Computed values

Hf4FeIr3 in I4/mmm, neutral Ir vacancy defect (VIr) (8-fold site), 32 atoms per supercell, pure elements as reference; PET-OMat-S (machine-learned potential); ΔEf: 2.8 eV
Sc3HfPd4(11-20) surface in R-3m, d_slab = 9.3 Å; HSE06; density of states within about 0.2 eV of the Fermi energy: 0.517 states/eV per atom
Ag4BiSb in F-43m, neutral antisite Bi on the Sb sublattice (BiSb), periodic cell with 48 atoms; mBEEF (remark: doubtful); density of states within about 0.4 eV of the Fermi energy: 0.390 states/eV per atom
RbNaSe in P4/nmm, (100) surface, 9.6 Å film; PBEsol; theoretical electronic band gap: 1.7 eV
WMoS2Se2 in Pmm2; r2SCAN+rVV10; lattice parameter a: 3.235 Å; unit-cell edge length b: 12.80 Å; lattice constant c: 5.604 Å
HfCu4Zn4 in I4/mmm; r²SCAN; ΔHf: -0.1 eV atom⁻¹
CoCN2 in P63/mmc, neutral C vacancy defect (VC), periodic cell with 32 atoms; HSE06; density of states within about 0.4 eV of the Fermi energy: 0.203 states/eV per atom
SrMnGa2Ge in P2/m, substitutional Al impurity at the Ga site (AlGa), substituted fraction x = 1/12; PBEsol; density of states within about 0.4 eV of the Fermi energy: 0.490 states/eV per atom; total magnetic moment per cell: 0.001 Bohr magnetons; max. atomic spin moment ms: 0.000 Bohr magnetons
Nb2WMo in P4/mmm, neutral Nb vacancy defect (VNb), 32 atoms per supercell, pure elements as reference; PET-OMAD-S (machine-learned potential); ΔEf: 4.6 eV
Ir6Al2B(111) surface in Fm-3m, d_slab = 9.1 Å; vdW-DF-cx; density of states within about 0.2 eV of the Fermi energy: 0.876 states/eV per atom
ZnSnO3(010) surface in Pnc2, d_slab = 11.7 Å; r²SCAN; IP: 6.1 eV
MnPd10(001) surface in C2/m, d_slab = 11.8 Å; PBEsol; surface energy: 2.0 J/m^2